Within DFT (r2SCAN), Al25 Sc2 Ti9 (Immm) (middle dopant–dopant configuration) is found to have a minimum distance between the two scandium atoms of 3.828 angstrom.

Within DFT (r2SCAN), C8 Hf2 Nb5 Sc1 (Cmmm) (distant pair) is found to have a minimum distance between the two scandium atoms of 5.542 angstrom.

Rh4 Sc1 Sn7 (Amm2) (distant pair) was studied in DFT (r2SCAN), where its minimum distance between the two scandium atoms equals 5.695 angstrom.

Within DFT (r2SCAN), Co8 Mo3 Sc1 (P1) (close dopant pair) (remark: doubtful) is found to have a minimum distance between the two scandium atoms of 2.792 angstrom.

B4 Mg11 N12 Sc1 (Cmmm) (middle dopant–dopant configuration) was studied in DFT (r2SCAN), where its minimum distance between the two scandium atoms equals 4.431 angstrom.